DFT results

Q: What does HSE06@PBE give for LaKO2 [P63/mmc] (at 0.5 GPa)?
A: The theoretical smallest direct gap is 2.772 eV.

Task: estimate the DFT-PBE result for Cu2TiWO6 [R3].
Answer: theoretical smallest direct gap 0.559 eV

Q: What does DFT-PBE give for TiZr2O6 [Immm] (at 10 GPa)?
A: The theoretical smallest direct gap is 2.028 eV.

Task: estimate the DFT-PBEsol result for Cs<sub>3</sub>BrI<sub>2</sub> [C2/m].
Answer: theoretical smallest direct gap 3.909 eV

Task: estimate the HSE06+D4 result for InAlMgO<sub>4</sub> [R3m] (under +1.5% shear between [11-20] and [0001]).
Answer: theoretical smallest direct gap 4.258 eV

Task: estimate the revPBE+D3(BJ) result for Cd<sub>3</sub>HgS<sub>4</sub> [P3m1] (+2% axial strain in the [11-20] direction).
Answer: theoretical smallest direct gap 0.683 eV

Q: What does DFT-r2SCAN give for β-Sn<sub>3</sub>N<sub>4</sub>?
A: The theoretical smallest direct gap is 0.532 eV.
As measured, Sn3N4 (γ, spinel, Fd-3m) has a band gap of 1.55 eV.

Q: What does DFT-r2SCAN give for SnSi<sub>7</sub> [Cm] (with the lattice vectors of Si<sub>7</sub>Ge)?
A: The theoretical smallest direct gap is 0.528 eV.